First-principles data

With DFT-PBE, we obtain for NaLiTaNbO₆ (space group R3, #146) (uniaxial [0001] strain of +1.2%) (remark: doubtful) a hole mass (harmonic mean over directions) of 3.640 m_e.
Calculations on Cs₂PbSe₃ (space group C2/m, #12) with DFT-PBEsol (remark: doubtful) yield a hole mass (harmonic mean over directions) of 0.441 m_e.
Calculations on ordered Zr₀.₅Hf₀.₅O₂ (space group I4̄m2, #119) with r²SCAN+rVV10 (remark: doubtful) yield a hole mass (harmonic mean over directions) of 2.313 m_e.
With DFT-PBE, we obtain for In2Al8P5Sb5 (space group Cm) (+4.5% uniaxial strain along [010], other dimensions held) a hole mass (harmonic mean over directions) of 0.346 m_e, an energy relative to the unstrained cell of 16.65 meV/atom and a uniaxial stress, positive in tension of 4.362 GPa.